Q: What does LDA give for BiNbSe4 (P-6m2)?
A: The DOS near EF (about ±0.2 eV) is 0.825 states/eV per atom.

Task: estimate the PBE result for HfTi2WN4 (P3m1) (at 4.5 GPa).
Answer: DOS near EF (about ±0.2 eV) 0.507 states/eV per atom

Q: What does PBE give for ordered NiGe0.5Si0.5 (Pmc2_1) (-0.5% biaxial strain in the (100) plane)?
A: The DOS near EF (about ±0.2 eV) is 0.296 states/eV per atom, the strain energy is 0.192 meV/atom and the direction-averaged in-plane stress σip (positive for tension) is -0.713 GPa.

Task: estimate the PBE result for NbRu (P4/mmm) (+1% uniaxial strain along [110], other dimensions held).
Answer: DOS near EF (about ±0.2 eV) 1.176 states/eV per atom, Fermi velocity averaged over the Fermi surface 4.579 10⁵ m/s, strain energy 1.621 meV/atom and applied uniaxial stress (σ > 0 for tension) 2.989 GPa

Q: What does LDA give for Cu (Fd-3m) (remark: doubtful)?
A: The DOS near EF (about ±0.2 eV) is 0.311 states/eV per atom.

Q: What does r2SCAN give for SiGa (F-43m)?
A: The DOS near EF (about ±0.2 eV) is 0.541 states/eV per atom and the Fermi velocity averaged over the Fermi surface is 8.215 10⁵ m/s.

Task: estimate the r2SCAN result for Sr2ZrNbO6 (P4/mmm) (at 6 GPa).
Answer: DOS near EF (about ±0.2 eV) 0.207 states/eV per atom

Q: What does PBE give for KGdIr2S6 (P4/mmm) (at 1 GPa)?
A: The DOS near EF (about ±0.2 eV) is 0.755 states/eV per atom and the spin polarization near EF is 3.86 %.

Q: What does PBE give for Ti2HfCN2 (I4/mmm)?
A: The DOS near EF (about ±0.2 eV) is 0.370 states/eV per atom.

Q: What does PBE give for PtPdSi2 (P4/mmm)?
A: The DOS near EF (about ±0.2 eV) is 0.371 states/eV per atom and the Fermi velocity averaged over the Fermi surface is 8.098 10⁵ m/s.

Task: estimate the PBEsol result for Sn2Si2CGe3 (Amm2) (+1% uniaxial strain along [010]).
Answer: DOS near EF (about ±0.2 eV) 0.189 states/eV per atom, strain energy 0.328 meV/atom and applied uniaxial stress (σ > 0 for tension) 0.627 GPa

Q: What does PBEsol give for MnFeNi6 (P4/mmm)?
A: The DOS near EF (about ±0.2 eV) is 0.738 states/eV per atom, the spin polarization near EF is -33.50 % and the highest spin magnetic moment among all atomic sites is 3.149 μB.

Task: estimate the PBEsol result for Zn2LaTaN4 (I-4m2).
Answer: DOS near EF (about ±0.2 eV) 0.027 states/eV per atom

Q: What does RPBE give for ReRu (P3m1)?
A: The DOS near EF (about ±0.2 eV) is 0.761 states/eV per atom.

Q: What does PBE give for delafossite PdCoO2 (R-3m) (-4.5% uniaxial strain along [1-100]) (remark: doubtful)?
A: The DOS near EF (about ±0.2 eV) is 0.150 states/eV per atom.

Q: What does LDA give for GeBiGaTe4 (R3m) (-1% biaxial strain in the (0001) plane)?
A: The DOS near EF (about ±0.2 eV) is 0.296 states/eV per atom.